Compound  Symmetry  Case  Functional  Remark  Result
In<sub>3</sub>Al<sub>3</sub>P<sub>2</sub>As<sub>4</sub>  P3m1  Ge<sub>P</sub> (next to 4 Al), site fraction 1/6  PET-OMat-S (machine-learned potential)  -  substitution energy 1.53 eV
Ti4RuPd  P4/mmm  (101) surface, 8.7 Å film  MVS  -  WF 3.33 eV
Cs<sub>2</sub>PbCl<sub>2</sub>IBr  Fmm2  -  WC  doubtful: it includes the strain energy of another functional's geometry  energy of mixing ΔE<sub>mix</sub> (reference states: Cs<sub>2</sub>PbCl<sub>2</sub>Br<sub>2</sub> and Cs<sub>2</sub>PbCl<sub>2</sub>I<sub>2</sub>, both in space group I4/mmm) 1.864 meV/atom
L10 VRh  -  Mo<sub>V</sub>, site fraction 1/16  DFT (PBEsol)  -  substitution energy 0.39 eV
Ta<sub>3</sub>CSe<sub>3</sub>  -  sheet  HSE06 hybrid DFT  -  theoretical E<sub>LUMO</sub> − E<sub>HOMO</sub> 0.119 eV
CaScCuS<sub>2</sub>Te  Cmcm  neutral V<sub>Sc</sub>, 36-atom host supercell, chemical potentials taken from the elemental phases  r2SCAN+SOC  doubtful: it includes the strain energy of another functional's geometry  ΔE<sub>f</sub> 5.35 eV
IrSnSe  P2<sub>1</sub>/c  -  DFT (PBEsol)  -  wavenumber of the lowest-lying optical phonon at the Brillouin zone centre (negative if imaginary) 81.01 cm^-1
cubic BaSnF6  Fm-3m, no. 225  -  DFT-LDA  -  volume per atom 22.7 Å^3/atom
Sn<sub>2</sub>Si<sub>5</sub>  P1  Ge<sub>Si</sub> (site 7 of 10), site fraction 1/20  r2SCAN meta-GGA  -  unit-cell edge length a 4.053 Å; lattice parameter b 9.131 Å; lattice parameter c 10.02 Å; ⟨d<sub>NN</sub>⟩ (dopant site, 4-fold coordination) 2.439 Å; relative change in mean atomic volume 0.452 %
GaB<sub>2</sub>P<sub>3</sub>  P3m1  neutral V<sub>P</sub> (site 6 of 6), 48-atom host supercell, chemical potentials taken from the elemental phases  PET-OMAD-S (machine-learned potential)  -  ΔE<sub>f</sub> 4.34 eV
CsCaHClF  Pmmm  -  vdW-DF-cx  doubtful: the cell and its end members may not have kept one structure  energy of mixing ΔE<sub>mix</sub> (reference states: CsCaHF<sub>2</sub> and CsCaHCl<sub>2</sub>, both in space group P4/mmm) 48.93 meV/atom
TiNb2Ge  Cmcm  -  PBEsol+DMFT  -  largest screened d-shell local moment in the paramagnetic phase 0.125 Bohr magnetons; instantaneous d-shell moment (maximum over sites) 1.752 Bohr magnetons; quasiparticle mass enhancement factor m*/m<sub>b</sub> 1.143
K<sub>2</sub>Li<sub>2</sub>SnTe<sub>4</sub>  Fmm2  -  MACE-MPA-0+D3(BJ) (machine-learned potential)  -  bulk elastic modulus 21 GPa
K<sub>4</sub>MnBr<sub>6</sub>  R-3c  neutral V<sub>K</sub> (8-fold site), supercell size: 44 atoms  r2SCAN meta-GGA  -  theoretical maximum bandgap in the neighbourhood of the Fermi energy 3.077 eV; theoretical E<sub>LUMO</sub> − E<sub>HOMO</sub> 0.000 eV
FeGaGe (010) surface  Fddd  slab thickness = 8.5 Å  HSE06 hybrid DFT  doubtful: it includes the strain energy of another functional's geometry  surface energy 0.83 J m-2
YScInN<sub>3</sub>  C2  neutral V<sub>In</sub> (site 2 of 2), 48-atom host supercell, chemical potentials taken from the elemental phases  DFT (PBEsol)  -  ΔE<sub>f</sub> 4.77 eV
TaIr  Pmma  Nb<sub>Ta</sub> (site 2 of 2), 16.7% Nb doping  HSE06 hybrid DFT  -  D(E) averaged from about 0.4 eV below to about 0.4 eV above E<sub>F</sub> 0.563 states/eV per atom
YZnAsO  R-3m  neutral V<sub>Y</sub>, supercell size: 32 atoms  r2SCAN meta-GGA  doubtful: the moment doesn't fit the electron count, so bands are partly filled on this k-mesh  total magnetization of the cell 0.623 Bohr magnetons; maximum local spin moment 0.045 Bohr magnetons
Ti<sub>2</sub>In<sub>3</sub>  P4/m  -  r2SCAN meta-GGA  -  volume per atom 19.7 Å^3/atom
La4Ag6CuNi  Fmm2  -  r2SCAN meta-GGA  -  E<sub>form</sub> -0.25 eV per atom
HfSeH2  R3m  Sb substituting for Se, 1 in 16  HISS  doubtful  total magnetization of the cell 0.250 Bohr magnetons; maximum local spin moment 0.062 Bohr magnetons
Na3H2I  Immm  (100) surface, 8.6 Å film  HSE06 hybrid DFT  -  electron affinity (EA) 1.00 eV
RbNaTlBi  R3m  -  TM  -  m<sub>e</sub>* 0.30 mₑ
In2Al2PSb3  Cm  (010) surface, 10.9 Å film  DFT-LDA  -  ionisation energy 5.05 eV